DFT results

Task: estimate the optB88-vdW//rev-vdW-DF2 result for the dissociation of adsorbed CH₃NHCH into adsorbed CH₃NHC and H on Ir(111) (remark: the same calculation in rev-vdW-DF2 missed its lab check).
Answer: activation energy from the adsorbed reactant 0.86 eV

Q: What does DFT-r2SCAN give for arsenic on Si sites in the tetragonal WSi₂(110) / N-terminated TiN(111) coincidence interface (one solute per 0.71 nm² of interface, lattice-matched at 4:9 surface cells with a 0.2° twist, mismatch strain of 1.2% and 0.4% taken up by TiN) (remark: not checked against measurements; an idealized interface, with no sites tried inside the TiN)?
A: The segregation energy at the most stable site, relative to a substitutional site in bulk WSi₂ (negative = favorable segregation) is -1.05 eV.

Task: estimate the HSE06 on r2SCAN geometries result for an In atom (bonded to 5 O; 2.99 Å from the defect) at an O vacancy holding one H (charge -1; as H on metal; the missing O was bonded to 3 In and 1 Zn; nearest metals In at 1.7 Å, Zn at 2.0 Å, Zn at 2.2 Å, Zn at 2.7 Å and Zn at 3.0 Å) in indium zinc oxide (amorphous, 1 In per 3 Zn) (remark: such values missed their lab check, which had only other elements; a learned potential made the glass; it may ionize in a larger cell; metals trap two of the electrons, and in HSE06 such forms are almost never as stable as charge +1).
Answer: ¹¹⁵In C_Q 187 MHz

Task: estimate the vdW-DF2 result for WCl₅/Mo(110), clean surface (molecularly adsorbed at 0.89 per nm²) (remark: the same calculation in r2SCAN+rVV10 missed its lab check; at best metastable, as a reacted form is lower in r2SCAN+rVV10).
Answer: binding energy to the surface (negative if bound) -4.17 eV

Q: What does LAK give for Au₃Cd₅ (#140) (crystal structure from r2SCAN)?
A: The specific Sharvin conductance, (001) plane is 0.354 ×10¹⁵ S/m², the specific Sharvin conductance, (100) plane is 0.333 ×10¹⁵ S/m², the specific Sharvin conductance, (110) plane is 0.308 ×10¹⁵ S/m², the specific Sharvin conductance, (101) plane is 0.340 ×10¹⁵ S/m² and the specific Sharvin conductance, (111) plane is 0.341 ×10¹⁵ S/m².

Task: estimate the r2SCAN-D4//ωB97X-D3(BJ) result for gaseous MgCl(OH) (name: chloro(hydroxo)magnesium) (remark: not checked against measurements).
Answer: first vertical ionization energy 10.36 eV, IP_ad 10.33 eV, EA_v 0.28 eV, adiabatic electron affinity (EA_a) 0.79 eV and vertical detachment energy of the anion 1.42 eV

Task: estimate the r2SCAN + T-matrix and Boltzmann transport result for B on the Zr site (B_Zr) in monoclinic zirconium(IV) oxide (#14) (charge state -1, off-site B (interstitial–vacancy-like), free-carrier scattering neglected, defect concentration 1×10²⁰ cm⁻³, 300 K, RTA) (remark: this method missed its lab check on dopants that give free carriers; the defect's scattering is probably a little low; the host's anharmonic force constants fit less well than usual).
Answer: phonon frequency at 50% thermal conductivity accumulation 2.7 THz and phonon mean free path Λ corresponding to a normalized cumulative thermal conductivity of 50% 20 nm

Task: estimate the optB88-vdW//rev-vdW-DF2 result for scission of surface-bound CH₃C(C)NCCHN into surface-bound CH₃C(C)NC and HCN on the Al/Co termination of CoAl(110) (remark: the same calculation in rev-vdW-DF2 missed its lab check).
Answer: activation energy from the adsorbed reactant 1.38 eV